According to r2SCAN ΔSCF on HSE06 geometries, a Ge atom (bonded to 1 Si at 2.40 Å and 2 Ge at 2.44 to 2.58 Å; 2.1 Å from the defect's centre; 6.4 Å into the Si0.5Ge0.5 from the interface) at a Si vacancy (charge 0; 4.9 Å into the Si0.5Ge0.5 from the interface) in a stack of Si$_{0.5}$Ge$_{0.5}$ grown pseudomorphically on Si(001) (remark: atoms' shifts narrowly missed their lab check; one small model of the interface) has a defect-induced shift in the Ge 2p binding energy of the same atom of -0.19 eV.